{"compound": "MoCl5 adsorbed on hydroxylated bixbyite Y2O3(111) with 3.1 × 10¹⁴ bridging OH per cm²", "system": "adsorbed without dissociation, 0.52/nm²", "method": "r2SCAN+rVV10", "remark": "at best metastable, as a reacted form is lower in r2SCAN+rVV10; a bond of the surface opens", "min. d(Cl–Y), adsorbate Cl to surface Y [Å]": 2.79, "min. d(Mo–O), adsorbate Mo to surface O [Å]": 1.79, "length of the shortest O-H···Cl H-bond, measured from the surface H atom to the acceptor [Å]": 2.35, "maximum change in Mo–Cl bond length upon adsorption [Å]": 0.288}